First-principles data

According to rev-vdW-DF2, dimethylaluminum chloride on clean Cu(111) (coverage 1.14 per nm², intact) has a closest bonding distance of adsorbate Cl to surface Cu of 2.41 Å. At the r²SCAN+rVV10 level, MoCl5 adsorbed on bare Cu2O(111) (coverage 0.81 per nm², intact) (remark: partly dissociated, with a bond stretched by over 18%; the gap nearly closes, so it's sensitive to the cell and method; distant slab atoms move, so it may depend on the cell's size; the surface is metastable, as it has a lower form; at best metastable, as a reacted form is lower in r2SCAN+rVV10) shows a closest bonding distance of adsorbate Cl to surface Cu of 2.13 Å, a closest bonding distance of adsorbate Mo to surface O of 2.00 Å and a maximum adsorption-induced Mo–Cl bond length change of 0.583 Å.